Simulation summary

## rhombohedral Ag2TeI6 (space group R-3)
r²SCAN+rVV10+SOC results
formation energy: -0.5 eV per atom

## tetragonal BeZnSi2P4 (space group I-4)
PET-MAD-S 1.6 (machine-learned potential) results
formation energy: -0.4 eV per atom

## Hf2ZrCN (space group R3m)
r2SCAN results
formation energy: -1.3 eV per atom

## tetragonal SrPdGa3 (space group I4mm)
r²SCAN+rVV10 results
volume: 20 Å³ per atom

## rhombohedral AgLaPtAu (space group R3m)
r2SCAN results
resistivity times mean free path, ρλ (in the basal plane): 15.63 10⁻¹⁶ Ω m²
resistivity times mean free path, ρλ (along c): 43.37 10⁻¹⁶ Ω m²

## monoclinic Be2Pb2PAs3 (space group C2)
HSE06 results
density: 6.355 g/cm³
mean distance to the nearest neighbour: 2.327 Å
lattice constant a: 12.64 Å
lattice constant b: 5.630 Å
lattice constant c: 5.629 Å
β of the conventional cell: 116.2 °

## tetragonal Cs2VF4 (space group I4/mmm)
r2SCAN results
largest spin moment on one atom: 2.413 μB

## trigonal HIrS2 (space group P3m1)
evGW0@r²SCAN results
calculated band gap: 2.6 eV

## Ra2YMoO6 (space group Fm-3m)
PBEsol results
formation energy: -2.8 eV per atom

## tetragonal Rb2PdH4 (space group P42/mnm)
DD-r²SCANH+SOC results
calculated band gap: 6.1 eV

## orthorhombic FePt2Ni (space group Cmmm)
HSE06 results
volume: 14 Å³ per atom

## trigonal Nb2Ta2CN3 (space group P3m1)
PBEsol results
formation energy: -1.0 eV per atom

## tetragonal Ta3MoW4 (space group P4/mmm)
PBEsol results
bulk modulus: 274 GPa

## orthorhombic Pb3S2Se (space group Immm)
LDA results
bulk modulus: 63 GPa

## trigonal LaScNi2Sn2 (space group P-3m1)
HISS+SOC results
calculated band gap: 0.0 eV

## NiAs-type aluminum arsenide (space group P63/mmc)
PBEsol+SOC results
remark: doubtful: it includes the strain energy of another functional's geometry
energy relative to the zinc blende structure: 169.9 meV/atom